Computed values

Task: estimate the r2SCAN+rVV10 result for the reaction O-[C3H9Si]* + CoCp2 → O-Co(C5H5)* + [C3H9Si]C5H5 (CoCp2 = bis(cyclopentadienyl)cobalt) at a full inhibitor layer of (dimethylamino)trimethylsilane (bound by SiMe3(NMe2) + H* → SiC3H9* + C2H7N; 2.8 per nm²) on amorphous SiO2 film surface with an areal OH density of 4.1/nm² (1.45 nm² periodic slab model) (remark: not checked against measurements; from a constrained structure, not a true saddle; one patch of a glass that a learned potential made; the slab has a lower form).
Answer: transition-state energy referenced to the reactants at infinite separation 3.02 eV and Ea from the adsorbed state 3.54 eV